{"compound": "polar orthorhombic Hf0.5Zr0.5O2 (space group Pca2₁)", "system": "biaxially strained (0%) (011) film, single Hf16Zr16O64 SQS, coherent polarization reversal by exchange of the polar and nonpolar spacer layers", "method": "r2SCAN+rVV10", "remark": "this method missed its lab check; real films switch at far lower fields", "ideal coercive field from the steepest point of the switching energy profile, forward [MV/cm]": 14.7, "ideal coercive field from the steepest point of the switching energy profile, backward [MV/cm]": 14.6}